Simulation summary

Crystal & Symmetry & Case & Functional & Remark & Result \\
\hline
gaseous LaCl2(OiPr) & - & name: dichloro(isopropoxo)lanthanum & binary-encounter-Bethe (BEB) theory on G0W0 levels//ωB97X-D3(BJ) & not checked against measurements & electron-impact ionization rate coefficient (Maxwellian electrons, kT = 2 eV) 5.7e-16 m³/s; electron-impact ionization rate coefficient (Maxwellian electrons, kT = 3 eV) 5e-15 m³/s; electron-impact ionization rate coefficient (Maxwellian electrons, kT = 5 eV) 3.3e-14 m³/s; electron-impact ionization rate coefficient (Maxwellian electrons, kT = 10 eV) 1.7e-13 m³/s \\
amorphous indium gallium zinc oxide with an atomic ratio of In:Ga:Zn = 1:4:1 & - & O atom (neighbours Ga at 1.86 Å (which has 4 O), Ga at 1.97 Å (5 O), In at 2.06 Å (5 O)), quenched, defect-free, sample ID 3, 1 eV broadening applied, energy calibrant: measured ZnO peak & r²SCAN with a full core hole & not checked against measurements; a learned potential made the glass & peak cross-section of the O K-edge absorption (the only peak) 1.17 Mb \\
solid La(iPr-guan)3 & - & molecular crystal, space group C2/c, 4 formula units per primitive cell, hypothetical packing copied from the Nd analogue & rev-vdW-DF2 & - & density 1.261 g/cm³; lattice constant along the unique axis 12.713 Å \\
WCl$_6$* → WCl$_5$* + Cl* on I-precovered, Si-terminated tetragonal WSi$_2$(112) (4.8 I/nm²) & - & lateral cell area: 1.24 nm² & rev-vdW-DF2 & this method missed its lab check on clean surfaces' barriers; the layer rearranges into a higher form than its reference, and a lower one may exist; the saddle has no imaginary mode on a rigid slab & activation barrier from the adsorbed reactant 0.29 eV \\
reaction NiCp2* → Ni(cyclo[CCHCHCHCH])(Cp)* + H* on Ni(111) & - & - & harmonic transition-state theory on r²SCAN+rVV10//rev-vdW-DF2 & the same calculation in rev-vdW-DF2 missed its lab check on barriers; an adsorbate's ring lies on the surface, and has nearly left its metal & log10 of the backward rate constant in s⁻¹ (300 °C, per site at unit coverages) -10.6 \\
[La(H$_2$PO$_4$)$_2$(H$_2$O)$_7$]+ in water & - & tricapped trigonal prismatic, singlet, ligand bound by 2 phosphoryl O, protonated at phosphoryl O ×4; ligand, in any protonation state: phosphate & B3LYP-D4/C-PCM with no outer waters & - & shortest bond length from La to the ligand's phosphoryl O 2.541 Å; longest bond length from La to the ligand's phosphoryl O 2.567 Å; shortest bond length from La to water 2.652 Å; longest bond length from La to water 2.748 Å \\
scandium segregated at the Mo(001)∥TiN(001) coincidence interface & - & solute in place of Mo, 2.9 Å away from the interface plane, areal density one solute per 0.79 nm², 8:9 cell matching, rotation angle 45°, TiN in-plane strains of -0.7% and -0.7% & DFT-r2SCAN & not checked against measurements; an idealized interface, with no sites tried inside the TiN & segregation energy from a substitutional site in bulk Mo (negative if bound) 0.00 eV \\
gaseous TaMeCl4 & - & name: tetrachloro(methyl)tantalum & G0W0@ωB97X-D3(BJ)//ωB97X-D3(BJ) & not checked against measurements & binding energy of occupied level 1 (counted from the highest, with levels of like energy grouped) 11.1 eV; binding energy of occupied level 2 (counted from the highest, with levels of like energy grouped) 11.3 eV; binding energy of occupied level 3 (counted from the highest, with levels of like energy grouped) 11.7 eV; binding energy of occupied level 4 (counted from the highest, with levels of like energy grouped) 12.3 eV; binding energy of occupied level 5 (counted from the highest, with levels of like energy grouped) 12.6 eV; binding energy of occupied level 6 (counted from the highest, with levels of like energy grouped) 13.2 eV \\
(0001) face of 4H-SiC fully covered with OH, one on each surface Si atom & - & ordered monolayer of the aminosilane C15H35NOSi (O-H* + R-SiMe2(NMe2) → O-SiMe2R* + HNMe2, R = 11-hydroxyundecyl), molecular coverage 3.05 nm⁻², 1 per periodic cell & rev-vdW-DF2 & this kind of calculation missed its lab check; on the hexagonally stacked one of this polytype's two terraces; such changes were mostly too negative; the uncoated slab has two close forms, which differ in work function & change in work function on coating (the step in the vacuum level, with no band bending) -0.33 eV \\
pristine copper (111) substrate & - & C atom (in CO; bonded to O, and to 3 Cu of the surface) of the adsorbed product of the step CoCp(CO)2 → Co(C5H5)(CO)* + CO*, surface concentration Γ = 1.14 nm⁻² & r²SCAN+rVV10 & not fully relaxed in its magnetic state; the product may have lower forms & bond length C-O 1.17 Å; shortest bond length C-Cu (to the surface) 2.01 Å; longest bond length C-Cu (to the surface) 2.04 Å; height above the adsorbate-free surface's top heavy atom 1.5 Å \\
amorphous In-Ga-Zn oxide (In:Ga:Zn = 5:1:3) & - & In atom (bonded to 6 O; 3.92 Å from the defect) at an O vacancy (charge +2; the missing O was bonded to 2 In and 2 Zn; nearest metals In at 2.3 Å, In at 2.5 Å, Zn at 2.5 Å, Zn at 2.7 Å and Zn at 2.8 Å) & DFT-r2SCAN & such values missed their lab check, which had only other elements; a learned potential made the glass; includes a lasting rearrangement of the glass & quadrupole coupling C_Q of ¹¹⁵In -251 MHz; field-gradient asymmetry η 0.43 \\
reaction Ti(N(CH3)2)2(NH3)(Cp)* → Ti(HN(CH3)2)(N(CH3)2)(NH2)(Cp)* on N/Ti-terminated TiN(100) & - & - & harmonic transition-state theory on rev-vdW-DF2 & this method missed its lab check on barriers; only an estimate, as no saddle converged; further bonds break past the saddle & log10 of the forward rate constant in s⁻¹ (200 °C) 1.0; log10 of the forward rate constant in s⁻¹ (300 °C) 3.0; log10 of the forward rate constant in s⁻¹ (400 °C) 4.4; log10 of the backward rate constant in s⁻¹ (300 °C) 2.4 \\
TaB$_2$ & #191 & V_Ta–F complex, F coordinated to 1 B, host B in off-lattice positions & DFT-r2SCAN & the real crystal is probably full of vacancies, unlike this ideal one & Bader charge of F -0.94 e; Bader volume of F 8.2 Å³ \\
amorphous Si4O5N2 & - & reaction Si-O + HCl → Si-Cl + H-O of one molecule with one Si-O bond, at one 1.63 Å bond picked for a low transition state, with the attacked Si bonded to 3 O and 1 N, and the leaving O to 2 Si at an angle of 131° to the bond & r²SCAN+rVV10 & not checked against measurements; a learned potential made the glass & energy of the molecule beside the bond before it reacts (relative to the free gas and the empty glass) -0.45 eV \\
gas-phase dissociative ionization e⁻ + OsCp2 → OsCp⁺ + Cp + 2 e⁻ & - & - & CCSD(T)//ωB97X-D3(BJ) & not checked against measurements & thermochemical threshold energy at 0 K 12.90 eV \\
SiH(CH$_3$)$_3$* → Si(CH$_3$)$_3$* + H* on Mo(110) precovered with 10.7 Si/nm² & - & lateral cell area: 1.12 nm² & rev-vdW-DF2 & this method missed its lab check on clean surfaces' barriers & activation barrier from the adsorbed reactant 0.19 eV; energy of the transition state relative to the gas-phase reactant -0.28 eV \\
clean (110) facet of NiAl & - & ordered monolayer of the carboxylic acid C7H5F9O2 (R-COOH → RCOO* + ½ H2, R = 1H,1H,2H,2H-perfluorohexyl), molecular coverage 3.46 nm⁻², 2 per periodic cell & rev-vdW-DF2 & this kind of calculation missed its lab check; such changes were mostly too negative & change in work function on coating -0.18 eV \\
diamond cubic Si & Fd-3m & S on Si's site next to interstitial F, charge 0, spin 1/2, about Cs symmetry, nucleus: Si with 1 S at 2.31 Å and 3 Si at 2.33 to 2.36 Å, with the most spin, mean of 2 alike & DD-PBE0 on HSE06 geometries & probably depends on the cell's size; sensitive to the k-mesh; the isotropic part lacks core polarization & isotropic ²⁹Si hyperfine coupling a -5.94 MHz; axial ²⁹Si hyperfine coupling b (A∥ = a + 2b) -6.20 MHz \\
a-In-Zn-O (cation ratio In:Zn = 1:3) & - & Zn atom (bonded to 4 O; 3.94 Å from the defect) at an O vacancy (charge +2; the missing O was bonded to 1 In and 3 Zn; nearest metals Zn at 2.4 Å, In at 2.4 Å, Zn at 2.5 Å, Zn at 2.7 Å and Zn at 2.9 Å) & DFT-r2SCAN & such values missed their lab check; a learned potential made the glass; the sign means little, as η is near 1 & quadrupole coupling C_Q of ⁶⁷Zn -22.2 MHz; field-gradient asymmetry η 0.90 \\
adsorbed cyclo[CH$_2$CH$_2$CH$_2$CH$_2$CHCH] on tetragonal MoSi$_2$(110) with Mo/Si termination & - & - & rev-vdW-DF2 & this method missed its lab check on binding energies & harmonic free energy of adsorption at 10 Pa (200 °C) 0.00 eV; harmonic free energy of adsorption at 10 Pa (300 °C) 0.28 eV; harmonic free energy of adsorption at 10 Pa (400 °C) 0.57 eV \\
alpha-Al$_2$O$_3$ & - & C substitutional on Al next to a C substitutional on Al, charge +3, spin 1/2, about C1 symmetry, nucleus: O with 4 Al at 1.87 to 2.05 Å, 2.47 Å from the atom with the most spin & DD-PBE0 on HSE06 geometries & - & isotropic ¹⁷O hyperfine coupling a -19.7 MHz; axial ¹⁷O hyperfine coupling b (A∥ = a + 2b) -19.8 MHz; quadrupole coupling eQVzz/h of ¹⁷O 0.84 MHz; net spin on the atom (in its Voronoi cell) 0.110 electrons \\
CuAl2 & I4/mcm & randomly placed Co atoms on Cu sites, 2.9 per 100 lattice sites, or 9% of the Cu sites & DFT-PBEsol & - & density 4.51 g/cm³; volume change from the perfect crystal with as many sites (uncertain by 0.5 points or more) -0.8 % \\
Hf$_{0.5}$Zr$_{0.5}$O$_2$, tetragonal, S.G. P42/nmc, cation sites 9.38% Y and 9.38% V & - & stress-free, Hf$_{13}$Zr$_{13}$Y$_3$V$_3$O$_{64}$ SQS supercell, one configuration & DFT-PBEsol & not checked against measurements & shortest edge of the pseudocubic cell 5.071 Å; middle edge of the pseudocubic cell 5.099 Å; longest edge of the pseudocubic cell 5.177 Å \\
reaction SiH4* + Cl* → SiH3* + HCl* on Si-terminated MnP-type RhSi(011) (axes b < a < c) precovered with 8.8 Cl per nm² & - & lateral cell area: 1.58 nm² & r²SCAN+rVV10//rev-vdW-DF2 & the same calculation in rev-vdW-DF2 missed its lab check on clean surfaces' barriers; DFT didn't follow the whole path; it binds differently on the clean surface & energy of the transition state less that on the clean surface, both relative to the gas 0.52 eV \\